DFT (r2SCAN) predicts that HoScO2Se (P21/m) has a principal EFG component V_zz at the Sc site of 4.12 ×10²¹ V/m², an EFG asymmetry parameter η at the Sc site of 0.57, a magnitude of C_Q(Sc) of 21.9 MHz, a maximum scandium nuclear quadrupole resonance (NQR) frequency of 4.53 MHz, a principal EFG component V_zz at the Se site of 4.16 ×10²¹ V/m² and an EFG asymmetry parameter η at the Se site of 0.62.
DFT (r2SCAN) gives K2PuZrS4 (potassium plutonium zirconium sulfide) (P2/m, no. 10) a principal EFG component V_zz at the Zr site of -2.48 ×10²¹ V/m², an EFG asymmetry parameter η at the Zr site of 0.25, a magnitude of C_Q(Zr) of 10.6 MHz and a maximum zirconium nuclear quadrupole resonance (NQR) frequency of 3.13 MHz.
r2SCAN+rVV10 gives C13H9FO3 (P-1) a principal EFG component V_zz at the F site of 27.3 ×10²¹ V/m² and an EFG asymmetry parameter η at the F site of 0.15.
DFT (r2SCAN) predicts that Pr2Fe2O3S2 (I4/mmm) has a principal EFG component V_zz at the Fe site of 8.36 ×10²¹ V/m², an EFG asymmetry parameter η at the Fe site of 0.14, a principal EFG component V_zz at the S site of -3.66 ×10²¹ V/m², an EFG asymmetry parameter η at the S site of 0.00, a magnitude of C_Q(S) of 6.15 MHz and a maximum sulfur nuclear quadrupole resonance (NQR) frequency of 3.07 MHz.
DFT (r2SCAN) gives K2AgAsO4 (I-4, no. 82) a principal EFG component V_zz at the Ag site of 14.0 ×10²¹ V/m², an EFG asymmetry parameter η at the Ag site of 0.00, a principal EFG component V_zz at the As site of 0.66 ×10²¹ V/m², an EFG asymmetry parameter η at the As site of 0.00, a magnitude of C_Q(As) of 4.95 MHz and a maximum arsenic nuclear quadrupole resonance (NQR) frequency of 2.48 MHz.
DFT (r2SCAN) predicts that SrBi2O6 (P63/mcm) has a principal EFG component V_zz at the Sr site of -3.69 ×10²¹ V/m², an EFG asymmetry parameter η at the Sr site of 0.00, a magnitude of C_Q(Sr) of 27.2 MHz, a maximum strontium nuclear quadrupole resonance (NQR) frequency of 4.54 MHz, a principal EFG component V_zz at the Bi site of 11.1 ×10²¹ V/m² and an EFG asymmetry parameter η at the Bi site of 0.00.
DFT (r2SCAN) gives Rb2RuO2F4 (C2/m, no. 12) a principal EFG component V_zz at the F site of 15.9 ×10²¹ V/m² and an EFG asymmetry parameter η at the F site of 0.12.
DFT (r2SCAN) gives BiZr4N2S (P-6m2, no. 187) a principal EFG component V_zz at the Bi site of -33.9 ×10²¹ V/m², an EFG asymmetry parameter η at the Bi site of 0.00, a magnitude of C_Q(Bi) of 346 MHz, a maximum bismuth nuclear quadrupole resonance (NQR) frequency of 57.6 MHz, a principal EFG component V_zz at the N site of -0.10 ×10²¹ V/m² and an EFG asymmetry parameter η at the N site of 0.00.
r2SCAN+U predicts that KSr2PuO5 (potassium strontium plutonium oxide) (Immm, no. 71) has a principal EFG component V_zz at the K site of 2.34 ×10²¹ V/m², an EFG asymmetry parameter η at the K site of 0.15, a magnitude of C_Q(K) of 3.41 MHz, a maximum potassium nuclear quadrupole resonance (NQR) frequency of 1.71 MHz, a principal EFG component V_zz at the Sr site of 6.12 ×10²¹ V/m² and an EFG asymmetry parameter η at the Sr site of 0.55.
DFT (r2SCAN) predicts that Sc3Ru3GeP2 (P-62m, no. 189) has a principal EFG component V_zz at the Sc site of -1.94 ×10²¹ V/m², an EFG asymmetry parameter η at the Sc site of 0.66, a magnitude of C_Q(Sc) of 10.3 MHz, a maximum scandium nuclear quadrupole resonance (NQR) frequency of 2.11 MHz, a principal EFG component V_zz at the Ru site of 3.83 ×10²¹ V/m² and an EFG asymmetry parameter η at the Ru site of 0.51.
r2SCAN+rVV10 gives C15H10BrFO2S (P-1, no. 2) a principal EFG component V_zz at the S site of -20.0 ×10²¹ V/m², an EFG asymmetry parameter η at the S site of 0.20, a magnitude of C_Q(S) of 33.5 MHz, a maximum sulfur nuclear quadrupole resonance (NQR) frequency of 16.9 MHz, a principal EFG component V_zz at the Br site of 73.8 ×10²¹ V/m² and an EFG asymmetry parameter η at the Br site of 0.07.
r2SCAN+rVV10 predicts that C4H6CdO2S4 (C2/c, no. 15) has a principal EFG component V_zz at the Cd site of 10.1 ×10²¹ V/m², an EFG asymmetry parameter η at the Cd site of 0.68, a principal EFG component V_zz at the O site of 15.6 ×10²¹ V/m², an EFG asymmetry parameter η at the O site of 0.27, a magnitude of C_Q(O) of 9.65 MHz and a maximum oxygen nuclear quadrupole resonance (NQR) frequency of 2.85 MHz.